Computed values

compound, symmetry, system, functional, "near-Fermi-level density of states (DOS, window half-width ≈ 0.2 eV) [states/eV per atom]"
diplatinum silicide, P6_3/mmc, at 16 GPa, PBE, 0.483